| Crystal | Space group | System | Method | Calculated bandgap energy [eV] | expt. |
|---|---|---|---|---|---|
| Cd8TeSe4S3 | #156 | - | HSE06 | 1.66 | - |
| Ti4CoAg | P4/mmm | (110) surface, 8.3 Å film | HSE06 | 0.00 | - |
| TlO3Br | #160 | - | HSE12 | 5.16 | - |
| PdSn | P63/mmc | (11-20) surface, 4.1 Å film | HSE06 | 0.00 | bulk PdSn (B31, Pnma): band gap 0 eV (a metal, no gap) |
| InAl3As2P2 | Pmm2 | - | DD-RSH-CAM | 1.93 | - |
| CdHg2SeO6 | #2 | - | HSE06 | 2.80 | - |
| TaAu5(10-10) surface | #189 | slab thickness = 4.3 Å | r²SCAN | 0.00 | - |
| Ag2PdF4 | - | (010) thin film, around 9 Å in thickness, indices relative to the ordered structure's axes | HSEsol | 2.99 | - |
| In4GaP4As | #44 | - | TASK | 1.60 | - |
| Hf3Zn2In | - | (101) thin film, ~12 Å slab cut parallel to {301} of the tetragonal parent structure, with Ag occupying the outermost Zn sites | r²SCAN | 0.00 | - |
| LaNiAs2(100) surface | #129 | slab thickness = 9.9 Å | BLYP | 0.00 | - |
| ScZr5N6 | C2/m | (010) surface, 14.5 Å film | LDA | 0.00 | - |